Simulation summary

Task: estimate the r2SCAN+D3(BJ) result for neutral S_Pt (next to 6 S) in PtSTe (P-3m1, no. 164) (24-atom cell).
Answer: electronic DOS in a window of about ±0.4 eV centered on the Fermi energy 0.323 states/eV per atom

Task: estimate the r2SCAN result for Ti2Pt6Si7Ge (P1, no. 1) (far pair).
Answer: electronic DOS in a window of about ±0.4 eV centered on the Fermi energy 0.442 states/eV per atom and defect–defect interaction energy (negative if attractive) -0.041 eV

Task: estimate the PBEsol result for TaNbCN (R3m, no. 160).
Answer: electronic DOS in a window of about ±0.4 eV centered on the Fermi energy 0.309 states/eV per atom

Q: What does PBEsol give for Ga2NP (P3m1, no. 156)?
A: The electronic DOS in a window of about ±0.4 eV centered on the Fermi energy is 0.079 states/eV per atom.

Q: What does rev-vdW-DF2 give for Pt_Co in fluorite-type cobalt disilicide (1 in 8)?
A: The electronic DOS in a window of about ±0.4 eV centered on the Fermi energy is 0.305 states/eV per atom.

Task: estimate the LDA result for Ag3In3Sn2 (P3m1).
Answer: electronic DOS in a window of about ±0.4 eV centered on the Fermi energy 0.397 states/eV per atom

Q: What does PBE give for ZrMoS3Te (P3m1, no. 156) (remark: doubtful)?
A: The electronic DOS in a window of about ±0.4 eV centered on the Fermi energy is 0.463 states/eV per atom.

Q: What does revPBE+SOC give for neutral Se_Te in Hf2SSe2Te (P3m1, no. 156) (24-atom cell)?
A: The electronic DOS in a window of about ±0.4 eV centered on the Fermi energy is 0.164 states/eV per atom.

Q: What does PBEsol give for TaNb2CN2 (C2, no. 5) (under +2.4% of biaxial strain in the (100) plane (on the ordered crystal's own axes))?
A: The electronic DOS in a window of about ±0.4 eV centered on the Fermi energy is 0.406 states/eV per atom.

Task: estimate the r2SCAN result for NaTlIn2C2 (P-6m2, no. 187).
Answer: electronic DOS in a window of about ±0.4 eV centered on the Fermi energy 0.228 states/eV per atom

Q: What does WC give for neutral O_i in ZrTaC2 (P4/mmm, no. 123) (32-atom cell)?
A: The electronic DOS in a window of about ±0.4 eV centered on the Fermi energy is 0.255 states/eV per atom.

Task: estimate the WC result for Ga_Ge in Ti4Si3Ge (Fmmm, no. 69) (1 in 4).
Answer: electronic DOS in a window of about ±0.4 eV centered on the Fermi energy 0.625 states/eV per atom

Task: estimate the PBEsol result for molybdenum phosphide (P3m1, no. 156).
Answer: electronic DOS in a window of about ±0.4 eV centered on the Fermi energy 0.407 states/eV per atom

Q: What does r2SCAN give for C14 HfAl2 (remark: doubtful: the average over energy may be far from the value at the Fermi level itself, and can even change the other way)?
A: The electronic DOS in a window of about ±0.4 eV centered on the Fermi energy is 0.314 states/eV per atom.

Task: estimate the PBE result for La_Y in B1 yttrium antimonide (1 in 16).
Answer: electronic DOS in a window of about ±0.4 eV centered on the Fermi energy 0.158 states/eV per atom

Q: What does PBE give for neutral Va_Se (next to 3 W) in TaWS2Se2 (P3m1, no. 156) (24-atom cell)?
A: The electronic DOS in a window of about ±0.4 eV centered on the Fermi energy is 0.410 states/eV per atom.